{"formula": "amorphous InGaZnO4 (cooled at 270 K/ps)", "case": "O atom (neighbours Zn at 1.91 Å (which has 5 O), Zn at 2.03 Å (3 O), In at 2.09 Å (5 O), Zn at 2.36 Å (5 O); 2.6 Å from the defect) at interstitial H (charge -1; as H on metal; nearest metals Zn at 1.6 Å, In at 1.8 Å, Zn at 3.0 Å, Ga at 3.2 Å and In at 3.3 Å)", "xc": "LAK on r²SCAN geometries", "remark": "such values missed their lab check; a learned potential made the glass; usually not the lowest form at this charge; includes a lasting rearrangement of the glass", "nuclear quadrupole coupling constant C_Q of ¹⁷O [MHz]": 3.65, "EFG asymmetry parameter η": 0.49}
{"formula": "amorphous phase of In-Ga-Zn-O with 1:1:2 cation stoichiometry", "case": "O atom (bonded to 1 Ga and 2 Zn; 3.21 Å from the defect) at an O vacancy (charge 0; the missing O was bonded to 2 In and 2 Zn; nearest metals Zn at 1.7 Å, In at 1.7 Å, In at 2.3 Å, Zn at 3.0 Å and Ga at 3.5 Å)", "xc": "LAK on r²SCAN geometries", "remark": "such values missed their lab check; a learned potential made the glass; the structure isn't a minimum in HSE06", "nuclear quadrupole coupling constant C_Q of ¹⁷O [MHz]": 4.53}
{"formula": "amorphous phase of In-Ga-Zn-O with 3:1:2 cation stoichiometry", "case": "O atom (bonded to 1 In, 1 Ga and 1 Zn; 2.74 Å from the defect) at an O vacancy holding two H (charge +2; as one H on metal and a hydroxyl; the missing O was bonded to 2 In and 1 Ga; nearest metals Ga at 1.8 Å, In at 2.2 Å, In at 2.4 Å, Ga at 3.4 Å and Zn at 3.5 Å)", "xc": "r²SCAN", "remark": "such values missed their lab check; a learned potential made the glass", "nuclear quadrupole coupling constant C_Q of ¹⁷O [MHz]": 5.08, "EFG asymmetry parameter η": 0.18}
{"formula": "amorphous phase of In-Ga-Zn-O with 2:2:1 cation stoichiometry", "case": "O atom (bonded to 1 In, 1 Ga and 1 Zn; 2.74 Å from the defect) at interstitial H (charge +1; as a hydroxyl; nearest metals Ga at 2.3 Å, Ga at 2.5 Å, Zn at 2.6 Å, In at 2.7 Å and Zn at 3.2 Å)", "xc": "r²SCAN", "remark": "such values missed their lab check; a learned potential made the glass", "nuclear quadrupole coupling constant C_Q of ¹⁷O [MHz]": 5.43, "EFG asymmetry parameter η": 0.65}
{"formula": "amorphous phase of In-Ga-Zn-O with 1:3:6 cation stoichiometry", "case": "O atom (bonded to 1 Ga and 3 Zn; to 1 Ga and 4 Zn without the defect; 2.71 Å from the defect) at interstitial H (charge -1; as H on metal; nearest metals Zn at 1.6 Å, Zn at 1.7 Å, Ga at 2.3 Å, Zn at 2.9 Å and Zn at 3.0 Å)", "xc": "r²SCAN", "remark": "such values missed their lab check; a learned potential made the glass; usually not the lowest form at this charge", "nuclear quadrupole coupling constant C_Q of ¹⁷O [MHz]": -3.40, "EFG asymmetry parameter η": 0.35}
{"formula": "amorphous phase of In-Ga-Zn-O with 2:1:2 cation stoichiometry", "case": "O atom (of a hydroxyl; neighbours In at 2.21 Å (which has 6 O), In at 2.32 Å (6 O), In at 2.34 Å (5 O); H at 0.993 Å; 0.99 Å from the defect) at interstitial H (charge +1; as a hydroxyl; nearest metals In at 2.5 Å, Ga at 2.7 Å, In at 2.7 Å, In at 2.9 Å and Ga at 2.9 Å)", "xc": "r²SCAN", "remark": "such values missed their lab check; a learned potential made the glass", "nuclear quadrupole coupling constant C_Q of ¹⁷O [MHz]": -5.00, "EFG asymmetry parameter η": 0.51}
{"formula": "amorphous In-Ga-Zn oxide (In:Ga:Zn = 4:2:3)", "case": "O atom (of a hydroxyl; neighbours Zn at 2.12 Å (which has 4 O), In at 2.22 Å (6 O), In at 2.38 Å (4 O); H at 0.975 Å; 0.98 Å from the defect) at interstitial H (charge -1; as a hydroxyl; nearest metals Zn at 2.7 Å, Ga at 2.7 Å, Zn at 2.7 Å, In at 2.8 Å and In at 3.0 Å)", "xc": "LAK on r²SCAN geometries", "remark": "such values missed their lab check; a learned potential made the glass; metals trap two of the electrons, and in HSE06 such forms are almost never as stable as charge +1; includes a lasting rearrangement of the glass", "nuclear quadrupole coupling constant C_Q of ¹⁷O [MHz]": -5.74, "EFG asymmetry parameter η": 0.55}